First-principles data

## CdFeS2 [I-42d, no. 122]
r2SCAN+rVV10 results
cell volume per atom: 21.9 Å³ per atom